MgCdTeSe (R3m), element: Cd / r²SCAN / mean screening shift of Cd 3d5/2 0.93 eV